{"formula": "a-InGaZnO4", "case": "Ga atom (bonded to 5 O; 3.42 Å from the defect) at an O vacancy (charge +2; the missing O was bonded to 3 In and 1 Zn; nearest metals In at 2.2 Å, In at 2.4 Å, Zn at 2.5 Å, In at 2.5 Å and Zn at 3.1 Å)", "xc": "HSE06 on r2SCAN geometries", "remark": "such values missed their lab check; a learned potential made the glass", "C_Q (e²qQ/h) of ⁷¹Ga [MHz]": -23.4}